{"formula": "BiTlO2", "sg": "Pmm2", "xc": "DFT-r2SCAN", "ΔHf [eV atom⁻¹]": -0.97}
{"formula": "ZnAu2O4", "sg": "P21/c", "xc": "DFT-r2SCAN", "ΔHf [eV atom⁻¹]": -0.56}
{"formula": "WMo2Se4S2", "sg": "P3m1", "xc": "r²SCAN+D4", "ΔHf [eV atom⁻¹]": -0.78}
{"formula": "CuBiNa2Cl6", "sg": "R3", "xc": "r²SCAN+rVV10", "ΔHf [eV atom⁻¹]": -1.45}